Computed values

Within DFT-r2SCAN, Hf3TiO8 [P-1] is found to have an average ion-clamped dielectric constant of 5.00, an average static dielectric constant of 22.3, an average polar optical phonon (POP) energy of 78 meV and a mean energy of the phonon modes ⟨E_ph⟩ of 47 meV.

Holes in ZnGa2SiAs4 [I-42m] was studied in HSE06 with spin–orbit coupling, where its Seebeck coefficient S at T = 900 K and doping concentration 1e+18 cm⁻³ equals 632 μV K⁻¹, its Seebeck coefficient S at T = 900 K and doping concentration 1e+19 cm⁻³ equals 435 μV K⁻¹, its Seebeck coefficient S at T = 900 K and doping concentration 1e+20 cm⁻³ equals 249 μV K⁻¹ and its Seebeck coefficient S at T = 900 K and doping concentration 1e+21 cm⁻³ equals 108 μV K⁻¹.